Computed values

TiMnO4 (Cccm), neutral H_i center, 36-atom cell
functional: r2SCAN meta-GGA
net spin magnetic moment per cell: 19 Bohr magnetons
max. atomic spin moment m_s: 2.971 Bohr magnetons

Nb9Te16Se2 (Cm), middle pair
functional: HSE12
electronic density of states near the Fermi level (within about 0.4 eV): 0.305 states/eV per atom

CuZr2Sb3 (P-4m2), neutral V_Zr center, 24-atom cell, from the pure elements
functional: GGA-PBEsol
defect formation energy: 3.1 eV

ThFe2Ge2 (I4/mmm)
functional: OFR2
electronic density of states near the Fermi level (within about 0.4 eV): 0.746 states/eV per atom

Sc4Co(101) slab (I4/m), 5.9 Å film
functional: GGA-PBEsol
work function: 3.4 eV

W6PtNi (P4/mmm), neutral Pt_W center (next to 4 Ni and 8 W), 32-atom cell
functional: r2SCAN meta-GGA
electronic density of states near the Fermi level (within about 0.4 eV): 0.697 states/eV per atom

Ta4Re3Ir (Pmmm)
functional: HSE06 hybrid DFT
calculated band gap E_g: 0.0 eV

TiNi4 (I4/m)
functional: GGA-PBEsol
elastic stiffness coefficient c33: 274.6 GPa
elastic stiffness coefficient c44: 114.5 GPa
isotropic Poisson ratio (VRH): 0.339
aggregate compressional wave velocity V_P: 6.143 km/s
polycrystalline shear wave velocity: 3.035 km/s
Debye temperature from elastic wave velocities: 453.8 K